DFT results

Task: estimate the r2SCAN-D4//ωB97X-D3(BJ) result for vapor-phase Ag(NH₃) splitting into one silver atom and NH₃ (remark: not checked against measurements).
Answer: energy required to break the bond at T = 0 K 0.32 eV

Q: What does DFT (PBEsol) give for Si substituting for Al at the coincidence interface of Al-terminated θ-CuAl2(001) with O-terminated α-quartz SiO2(0001) (area per solute 1.08 nm², supercell with 3:5 surface cells, rotation angle 15°, in-plane strains in SiO₂ of 3.5% and -0.4%) (remark: the same calculation in r2SCAN missed its lab check; an idealized interface, with no sites tried inside the SiO2; the partner has distorted; the fracture surfaces are metastable; the conductor would break within itself first; the bare oxygen-rich face may have a lower form)?
A: The ΔW_sep per solute atom (Rice-Wang), solute on the CuAl₂ fracture surface, negative for embrittlement is 0.05 eV.